crystal & space group & case & method & remark & result \\
\hline
α-cristobalite SiO₂ (101) with silanol number αOH = 4.9 nm⁻² (single silanols) & - & surface O atom (bonded to H and Si, and to Fe of the adsorbate; level with the adsorbate-free surface's top heavy atom) beside the adsorbed product of the step O-Fe(C5H5)* + O3 → O-Fe(C5H5O3)* (earlier: FeCp2 binds at O-H and loses Cp as CpH), surface coverage 0.61 nm⁻² & r2SCAN on r2SCAN+rVV10 geometries & the product may have lower forms; less sure, as electrons probably drifted into a level that the hole pulls down & Bader charge on O in the core-hole state, including the charge of the hole -0.89 e \\
clean m-HfO₂(-111) & - & surface O atom (bonded to 2 Hf, and to Si of the adsorbate; 0.1 Å above the adsorbate-free surface's top heavy atom) beside the adsorbed product of the step SiH(NMe2)3 → SiH(NMe2)2* + NMe2*, surface coverage 0.76 nm⁻² & r2SCAN on r2SCAN+rVV10 geometries & the product may have lower forms & ground-state Bader charge of O -1.50 e; Bader charge on O in the core-hole state, including the charge of the hole -0.88 e \\
ZrHfO₄ & Pc, #7 & complex of an Al atom occupying a Zr lattice site and a F atom occupying an O lattice site, polar o-phase, (001) planes stacked Hf/Zr/Hf/Zr, q = -2, O site with 2 × d(Zr–O) of 2.04–2.16 Å and 1 × d(Hf–O) of 2.13 Å & r2SCAN meta-GGA & - & O Bader charge (one atom, 2.1 Å from the defect center) -1.39 e; average partial charge from Bader analysis of 2 oxygen atoms 2.3 Å away from the defect center -1.43 e; O Bader charge (one atom, 2.4 Å from the defect center) -1.43 e; O Bader charge (one atom, 2.6 Å from the defect center) -1.27 e; O Bader charge (one atom, 2.9 Å from the defect center) -1.41 e; Zr Bader charge (one atom, 3.1 Å from the defect center) 2.23 e \\
pristine (010) facet of β-phase Ga₂O₃ & - & O atom (in O2; bonded to O, and to Ga of the surface; accepting an H bond from O; one of 2 alike) of reacted H2O2 (split into O2 (on Ga) and 2 × H (on O)), surface coverage 0.73 nm⁻² & r2SCAN on r2SCAN+rVV10 geometries & the surface is metastable, as it has a lower form; other products may be lower; less sure, as electrons probably drifted into a level that the hole pulls down & Bader charge on O in the core-hole state, including the charge of the hole -0.36 e; gain in QTAIM electron population of the adsorbate due to the core hole (exaggerates the charge transfer) 0.43 \\
monoclinic ZrO₂ & - & complex of an Al atom occupying a Zr lattice site and a Ga atom occupying a Zr lattice site, charge 0, atom: O with 1 O at 1.50 Å and 1 Al at 1.86 Å, 1.9 Å from the defect & r2SCAN meta-GGA & - & ground-state Bader charge of O -0.79 e; defect-induced change in the Bader charge on oxygen 0.51 e \\
ZrSiO₄ & I4₁/amd, #141 & complex of a missing O atom and the H interstitial, charge -3, atom: O with 1 Si at 1.58 Å and 1 Zr at 2.00 Å, 4.3 Å from the defect & r2SCAN meta-GGA & - & ground-state Bader charge of O -1.48 e; defect-induced change in the Bader charge on oxygen 0.00 e \\
hydroxylated hexagonal La2O3(0001), with 10.0 OH per nm² & - & surface O atom (bonded to O and 5 La; 3.4 Å below the adsorbate-free surface's top heavy atom) beside reacted Cl2 (split into 2 × Cl (on La)), coverage 0.83 per nm² & r2SCAN on r2SCAN+rVV10 geometries & one of several forms of this termination; the surface is metastable, as it has a lower form; other products may be lower; a little less sure, as it converged slowly & Bader charge on O in the core-hole state, including the charge of the hole -0.45 e \\
fluorine-terminated anatase TiO₂(101) (5.2 terminal F/nm², 5.2 bridging F/nm²) & - & O atom (bonded to H and C; donating an H bond to F) of intact adsorbed acetic acid, surface coverage 0.86 nm⁻² & r2SCAN on r2SCAN+rVV10 geometries & - & ground-state Bader charge of O -1.21 e; Bader charge on O in the core-hole state, including the charge of the hole -0.71 e; gain in QTAIM electron population of the adsorbate due to the core hole (exaggerates the charge transfer) 0.16 \\
clean (0001) face of Al₂O₃ in the alpha phase & - & surface O atom (bonded to 3 Al, and to Ti of the adsorbate; 0.1 Å below the adsorbate-free surface's top heavy atom; one of 3 alike) beside intact adsorbed TiF4, surface coverage 0.73 nm⁻² & r2SCAN on r2SCAN+rVV10 geometries & partly dissociated, with a bond stretched by over 18% & ground-state Bader charge of O -1.53 e; Bader charge on O in the core-hole state, including the charge of the hole -0.92 e \\